Simulation summary

compound, space group, case, functional, result, observed
ordered LiTa0.5Nb0.5O3, "R-3, rhombohedral", -, WC, hole mass (harmonic mean over directions) 1.812 m_e, -
ZnSiO3 (zinc metasilicate), "Ibam, orthorhombic", input structure in space group C2/c, PBEsol, formation energy -2.29 eV/atom, "ZnSiO3 (phase not stated): formation enthalpy -1260 kJ/mol, or -2.612 eV/atom (298 K)"
Sc4InAl2GaN8, P2/m, -, PBEsol, hole mass (harmonic mean over directions) 0.278 m_e, -
NbSc2CaO6, "R32, rhombohedral", -, vdW-DF-cx, calculated band gap 0.00 eV, -